DFT results

Formula	Symmetry	Case	Theory	Remark	Result
gaseous RuH	-	name: ruthenium monohydride	r2SCAN-D4//ωB97X-D3(BJ)	not checked against measurements; not a one-electron transition, so may not be a spectrum's first strong band	vertical ionisation energy (VIE) 8.33 eV
TaN(10-11) surface reaction CH<sub>3</sub>C(CH<sub>3</sub>)NH* → CH<sub>3</sub>C(CH<sub>3</sub>)N* + H* (ε phase, N-terminated slab)	-	-	rev-vdW-DF2	-	N-H bond length in the transition state (breaking bond) 1.40 Å; abs(ν<sub>imag</sub>) at the TS, rigid slab 1393 1/cm; Q<sub>ads</sub>^TS (Bader, net) -1.08 e; ΔZPE‡ (forward) -0.14 eV
Si(111), with one H on each top Si atom	-	etch step (*Si)3Si• + NF3(g) → (*Si)3SiF + NF2(g) (the dangling bond taking F from NF3), 1.15 nm² cell	r2SCAN+rVV10	its k-points omit Γ, so the gap may be too wide	lowest unoccupied energy level of the slab relative to vacuum after the reaction step and removal of any gaseous product -3.83 eV
gaseous RuEt(CO)	-	name: carbonyl(ethyl)ruthenium	ωB97M-V//ωB97X-D3(BJ)	a ground state's spin is unsure	energy change on relaxation and rearrangement of the cation after vertical ionization -0.33 eV; change in anion energy upon geometry optimization from the neutral structure -0.05 eV
polar orthorhombic (Pca21) HfO2 with La on 6.25% of the cation sites and compensating vacancies on 1.56% of the O sites	-	(111) film at 0% biaxial strain, one quasi-random Hf30La2O63 cell, single domain, axis 1 the long one and 3 along the polarization as counted from fluorite	r2SCAN+rVV10	not checked against measurements	effective piezoelectric coefficient d<sub>33</sub>,f of a clamped film along the film normal -3.09 pm/V
gaseous CFBr	-	name: bromofluoromethylene	ωB97X-D3(BJ)	-	ZPE 0.140 eV
Si-site C at the commensurate B20 CoSi(001)/TiN(111) heterointerface, N-terminated on the TiN side	-	1 solute per 1.15 nm², 6:15 surface unit cell match, twist angle 0°, TiN strain 1.5% and -2.4%	r2SCAN	not checked against measurements; an idealized interface, with no sites tried inside the TiN; may not be fully relaxed; the host has moments that may be an artifact; the interface was relaxed in a higher electronic state	free-surface segregation energy E<sub>seg</sub>^FS (solute on the TiN fracture surface, referenced to a substitutional site in bulk CoSi, negative if bound) -0.41 eV
free-standing (101) slab of polar orthorhombic (Pca21) ZrO<sub>2</sub> with 8 cation layers	-	polar axis ∥ c, biaxial strain ε = -3%, uncapped, P+ and P− faces as in the as-cut film	r2SCAN+rVV10	not checked against measurements; the film left that phase as it relaxed, and what it became depends on the search	excess normal force per unit width per face along the 4.91 Å cell edge (positive in tension) -1.06 N/m; surface excess stress per side of the slab, at right angles to the 4.91 Å cell axis (negative if compressive) 17.06 N/m; magnitude of the excess shear stress per face along the 4.91 Å cell edge 0.03 N/m
gas-phase reaction MoCl2(NH2)3 → MoCl(NH2)3 + Cl	-	-	r2SCAN-D4//PBE0-D3(BJ)	a ground state's spin is unsure	bond-breaking enthalpy at 298 K 347.2 kJ mol⁻¹
Ni(CH<sub>3</sub>N(CH<sub>3</sub>)CH<sub>2</sub>CHN(CH<sub>3</sub>)CH<sub>3</sub>)Cl<sub>2</sub>(ad) → NiCl<sub>2</sub>(ad) + CH<sub>3</sub>N(CH<sub>3</sub>)CH<sub>2</sub>CHN(CH<sub>3</sub>)CH<sub>3</sub>(ad) on NiSi<sub>2</sub>(111) (Si-terminated)	-	-	rev-vdW-DF2	this method missed its lab check; the path may rise further; only an estimate, as no saddle converged	forward barrier E<sub>a</sub>,fwd, referenced to the adsorbed reactant 0.01 eV
c-CeO<sub>2</sub>(110) (fluorite, Fm-3m, free-standing slab, 5 cation layers)	-	pristine surface	LDA on r2SCAN+rVV10 geometries	not checked against measurements	surface energy (mean of both faces) 1.36 J m⁻²; energy relative to the bulk cubic (fluorite, Fm-3m) phase 706.7 meV per cation; magnitude of the vacuum potential step across the slab 0.00 eV
gas-phase dissociation Co(iPr-amd) → Co + iPr-amd	-	iPr-amd: N,N'-diisopropylacetamidinato	r2SCAN-D4//ωB97X-D3(BJ)	not checked against measurements	bond dissociation energy at 0 K 3.04 eV
oxygen vacancy (V_O) in low-density amorphous InGaZnO<sub>4</sub> (ρ = 4.75 g/cm³)	-	realization no. 1 of the 168-atom cell	HSE06 (relaxed in HSE06)	a learned potential made the glass; not checked against measurements	effective long-range hopping barrier with the deepest site as energy zero, charge +2 1.53 eV
the gas-phase dissociation CClBrI⁺ → CBrI⁺ + Cl	-	-	ωB97M-V//ωB97X-D3(BJ)	not checked against measurements	reaction energy for dissociation at 0 K 3.82 eV
Ga dangling bond back-bonded to three N atoms near the SiO<sub>2</sub>/GaN(1-100) interface	-	0.7 Å into the GaN from interface 1, total charge 0, reaction: Ga• + H2 → Ga-H + H	LC-ωPBE	one path at one site in one model; not checked against measurements	initial-state energy, E<sub>IS</sub>, with the lone neutral dangling bond and H<sub>2</sub> in the gas phase as the energy zero 0.46 eV; total-energy change from separated reactants to separated products 1.03 eV
bare (100)-oriented MgO substrate	-	etch step *Mg + *OH + HCl(g) → *Mg-Cl + H2O(g) (HCl turning OH into H2O; once the site has reacted with 1 HCl), 1.41 nm² slab model	transition-state theory on r2SCAN+rVV10	not checked against measurements; the products lie above the transition state	log10 reaction rate (s⁻¹ per free site, from gas, 1 Torr, 250 °C) 0.5; log10 reaction rate (s⁻¹ per free site, from gas, 1 Torr, 600 °C) 1.6; log10 of the forward rate constant (s⁻¹) at 25 °C, starting from the adsorbed reactant -4.2; log10 of the forward rate constant (s⁻¹) at 250 °C, starting from the adsorbed reactant 3.2; log10 of the forward rate constant (s⁻¹) at 600 °C, starting from the adsorbed reactant 7.1
amorphous In-Ga-Zn-O (In:Ga:Zn = 1:3:2)	-	Ga atom (bonded to 4 O at 1.82 to 1.86 Å), melt-quench model no. 3, without defects	r2SCAN	such values missed their lab check; a learned potential made the glass	gallium-71 quadrupolar coupling C_Q -13.7 MHz; quadrupole asymmetry parameter η 0.74
Ti substituting for Sc at the Σ5 (310)[001] symmetric tilt grain boundary in L12 Al<sub>3</sub>Sc	-	0.95 solute atoms/nm²	LAK + Landauer transport	the same calculation in r2SCAN missed its lab check on pure metals' clean boundaries; may not be converged	impurity-induced excess boundary resistance (resistance × area) -0.040 fΩ m²; AR 1.77 fΩ m²; mean probability of electron backscattering at the interface 50.6 %; G/A (Landauer) 0.2852 ×10¹⁵ S/m²
HF-induced Al–F bond rupture in AlF<sub>2</sub>(H<sub>2</sub>O)<sub>3</sub>-F in aqueous media	-	with 3 extra explicit water molecules and 1 M etchant, route where the new group first attaches to the metal	B3LYP-D4/C-PCM	this method missed its lab check; ωB97M-V's barriers on metals are below measured ones	ΔG(lower → upper point) at T = 25 °C using the barrier-determining pair from ωB97M-V 40.4 kJ mol⁻¹
Ga<sub>2</sub>O<sub>3</sub> in the amorphous phase	-	O atom (bonded to 3 Ga; 2.77 Å from the defect) at interstitial H (charge -1; as H on metal; nearest metals Ga at 1.5 Å, Ga at 3.0 Å, Ga at 3.1 Å, Ga at 3.1 Å and Ga at 3.2 Å)	HSE06 on r2SCAN geometries	such values missed their lab check; a learned potential made the glass; usually not the lowest form at this charge	¹⁷O quadrupole coupling constant (C_Q) 4.87 MHz
gas-phase ion-pair formation e⁻ + n-C4F9 → C2F5⁻ + C2F4⁺ + e⁻	-	parent molecule: nonafluorobutyl radical	PBE0-D3(BJ)//ωB97X-D3(BJ)	not checked against measurements	thermochemical threshold E<sub>th</sub>(0 K) 9.54 eV
pentatitanium trisilicide	P6<sub>3</sub>/mcm	Cl<sub>Si</sub>	LAK + defect scattering theory	not checked against measurements; only the initial slope, as a whole at.% may add far less	Δρ<sub>0</sub>,avg/c in the dilute limit 24.3 μΩ cm per at.%
Cu(111) with Zr in a quarter of its top layer	-	-	r2SCAN+rVV10	the added element's arrangement is assumed	E<sub>vac</sub> − E<sub>F</sub> 3.40 eV
dehydrated surface of amorphous SiO<sub>2</sub> bearing strained, exposed Si centers and 1.4 free OH groups per square nanometer	-	Mo(CO)6 adsorbed, slab cell with a surface area of 1.45 nm²	rev-vdW-DF2//r2SCAN+rVV10	not checked against measurements; one patch of a glass that a learned potential made; the slab has a lower form	molecular ΔE<sub>ads</sub> (negative for binding) -0.52 eV